Computed values

Q: What does r²SCAN+rVV10 give for tetragonal AuIn3Sb2Te2 (space group P-4m2, tetragonal)?
A: The net spin moment is 0.00 μB/atom.